* AlAgMgSe₃ (space group Cc, no. 9): LDA (VWN) (remark: doubtful: it includes the strain energy of another functional's geometry) ΔE relative to the Cm ordered structure (71% unlike pairs) -8.086 meV atom⁻¹